Calculated properties

Sc2Pt5Ge (Pbam) / r2SCAN / average DOS within approximately ±0.4 eV of the Fermi level 0.549 states/eV per atom
ordered Ta0.5Nb0.5Se4 (P422), (100) surface, 17.6 Å slab / r2SCAN / surface formation energy 0.1 J/m2
CaScB4 (P6/mmm) / PET-OMAD-S (machine-learned potential) / V/N 11 A^3/atom
Hf2TiRh3 (P4/mmm), (110) surface, 8.7 Å film / HSE06 / average DOS within approximately ±0.2 eV of the Fermi level 0.438 states/eV per atom
La2PtNi4Sb3 (C222), As substituting for Sb (5-fold site), 1 in 9 / r2SCAN / average DOS within approximately ±0.4 eV of the Fermi level 0.676 states/eV per atom
Fe5Pt4Pd (P4/mmm), (110) surface, 5.7 Å slab / r2SCAN / average DOS within approximately ±0.2 eV of the Fermi level 0.720 states/eV per atom / degree of spin polarisation around EF -62.88 % / highest spin magnetic moment among all atomic sites 3.512 Bohr magnetons
Fe4MnSi7 (I4/mmm), middle pair / r2SCAN-L / average DOS within approximately ±0.4 eV of the Fermi level 0.375 states/eV per atom / degree of spin polarisation around EF 25.96 % / net spin magnetic moment per cell 8.137 Bohr magnetons / highest spin magnetic moment among all atomic sites 3.356 Bohr magnetons
BaAg (Pnma), (010) surface, 9.7 Å slab / PBEsol / surface formation energy 0.5 J/m2
Hf4Co7Ge6 (Im-3m), Sb substituting for Co (6-fold site), 1 in 14 / r2SCAN / average DOS within approximately ±0.4 eV of the Fermi level 0.679 states/eV per atom
K2AgVCl6 (P-3m1), (10-10) surface, 11.9 Å slab / HSE06 / theoretical band gap 2.7 eV
YZn2Ga2 (P4/nmm), (100) surface, 8.1 Å slab / SevenNet-0 (machine-learned potential) / surface formation energy 0.9 J/m2
TiTaCo4Pt2 (Pmm2) / r2SCAN (remark: doubtful) / average DOS within approximately ±0.4 eV of the Fermi level 0.476 states/eV per atom / degree of spin polarisation around EF -72.41 % / highest spin magnetic moment among all atomic sites 1.407 Bohr magnetons
TaMo2N3 (P-31m) / PBEsol / average DOS within approximately ±0.4 eV of the Fermi level 0.429 states/eV per atom / polycrystalline shear modulus in the Voigt-Reuss-Hill approximation 219.6 GPa / E_VRH 549.8 GPa / stiffness matrix element C11 573.9 GPa / stiffness matrix element C12 254.5 GPa / stiffness matrix element C13 217.2 GPa
ThSiSe (I4/mmm), In substituting for Si, 1 in 10 / r2SCAN+rVV10 (remark: doubtful) / average DOS within approximately ±0.4 eV of the Fermi level 0.253 states/eV per atom
Sb3O4Cl (P2/c), neutral Cl vacancy, 32-atom cell / LDA / net spin magnetic moment per cell 1 Bohr magnetons / highest spin magnetic moment among all atomic sites 0.383 Bohr magnetons
BeCdSn2As4 (I-4), (100) surface, 5.8 Å slab / HSE06 / E_vac − E_CBM 4.1 eV